PBEsol run on Cu2ScAlO4 (P-6m2), +1.5% biaxial strain in the (11-20) plane finished: total energy per atom referenced to zero strain = 5.662 meV/atom, direction-averaged in-plane stress σip (positive for tension) = 5.521 GPa
r2SCAN run on Mg2GeSiO6 (Cc, no. 9), uniaxial strain ∥ [010]: +3.6% finished: total energy per atom referenced to zero strain = 4.643 meV/atom, uniaxial stress (+ tensile, − compressive) = 3.780 GPa